Computed values

At the r2SCAN+rVV10 level, Mn adatom on a free-standing 1H-WS2 monolayer with a nearest-neighbour S divacancy in the top layer (remark: not checked against measurements; assumes that the spin changes freely) shows a barrier to pass through the sheet from where it lands (from above) of 4.11 eV and a barrier to pass through the sheet from where it lands (from below) of 2.38 eV.
According to r2SCAN+rVV10, one Sn atom on free-standing monolayer 1T-SnS2 with one S vacancy in the upper face (remark: not checked against measurements) has a barrier to pass through the sheet from where it lands (from above) of 2.41 eV and a barrier to pass through the sheet from where it lands (from below) of 2.32 eV.
At the RPBE on r2SCAN+rVV10 geometries level, single Cr atom on freestanding monolayer 1H-MoTe2 with an O_Te substitutional defect in the upper face (remark: not checked against measurements; a trap on the path costs more to leave; assumes that the spin changes freely) shows a barrier to pass through the sheet from where it lands (from above) of 1.07 eV and a barrier to pass through the sheet from where it lands (from below) of 0.84 eV.
According to r2SCAN+rVV10, single Mn atom on freestanding pristine monolayer InSe (remark: not checked against measurements; the top is a crossing of two electronic states; may not be converged; a trap on the path costs more to leave) has a barrier to pass through the sheet from where it lands of 0.18 eV.
At the RPBE on r2SCAN+rVV10 geometries level, one Na atom on free-standing monolayer 1T-ZrS2 with one S vacancy in the upper face (remark: not checked against measurements; a trap on the path costs more to leave) shows a barrier to pass through the sheet from where it lands (from above) of 2.62 eV and a barrier to pass through the sheet from where it lands (from below) of 2.96 eV.
According to rev-vdW-DF2 on r2SCAN+rVV10 geometries, single Li atom on freestanding monolayer 1H-MoTe2 with an O_Te substitutional defect in the upper face (remark: not checked against measurements) has a barrier to pass through the sheet from where it lands (from above) of 2.82 eV and a barrier to pass through the sheet from where it lands (from below) of 2.16 eV.
At the rev-vdW-DF2 on r2SCAN+rVV10 geometries level, Pd single atom on defective free-standing graphene with one C vacancy (remark: not checked against measurements; leaving the opening costs more) shows a barrier to pass through the sheet from where it lands of 3.28 eV.
According to rev-vdW-DF2 on r2SCAN+rVV10 geometries, single Na atom on freestanding monolayer 1H-WSe2 with an O_Se substitutional defect in the upper face (remark: not checked against measurements) has a barrier to pass through the sheet from where it lands (from above) of 5.68 eV and a barrier to pass through the sheet from where it lands (from below) of 5.22 eV.
According to r2SCAN+rVV10, one Cs atom on a free-standing pristine HfS2 monolayer with the octahedral 1T structure (remark: not checked against measurements; may not be converged) has a barrier to pass through the sheet from where it lands of 8.71 eV.
According to r2SCAN+rVV10, a single W adatom on free-standing pristine monolayer h-BN under 4% biaxial tensile strain (remark: not checked against measurements; assumes that the spin changes freely) has a barrier to pass through the sheet from where it lands of 3.20 eV.
According to rev-vdW-DF2 on r2SCAN+rVV10 geometries, one Al atom on free-standing monolayer 1H-MoS2 with a vacancy of one Mo and three of its S neighbours (cut from the upper face) (remark: not checked against measurements; the top is a crossing of two electronic states; leaving the opening costs more) has a barrier to pass through the sheet from where it lands (from above) of 0.45 eV.
According to rev-vdW-DF2 on r2SCAN+rVV10 geometries, one Hf atom on free-standing graphene with a 21.8° tilt boundary of pentagons and heptagons (remark: not checked against measurements; assumes that the spin changes freely) has a barrier to pass through the sheet from where it lands of 4.24 eV.
At the HSE06+rVV10 on r2SCAN+rVV10 geometries level, one Bi atom on free-standing pristine monolayer 1T-TiS2 (remark: not checked against measurements; assumes that the spin changes freely) shows a barrier to pass through the sheet from where it lands of 3.53 eV.
According to r2SCAN+rVV10, one Ti atom on suspended single-layer 1H-WSe2 with two adjacent Se2 double vacancies, each an empty column (remark: not checked against measurements; assumes that the spin changes freely; leaving the opening costs more) has a barrier to pass through the sheet from where it lands of 1.25 eV.
According to rev-vdW-DF2 on r2SCAN+rVV10 geometries, one Mo adatom on free-standing graphene with an alternating N,O rim-substituted divacancy (4 substituted sites) (remark: not checked against measurements; leaving the opening costs more) has a barrier to pass through the sheet from where it lands of 0.16 eV.
According to HSE06+rVV10 on r2SCAN+rVV10 geometries, single Al atom on freestanding pristine monolayer InSe (remark: not checked against measurements) has a barrier to pass through the sheet from where it lands of 0.68 eV.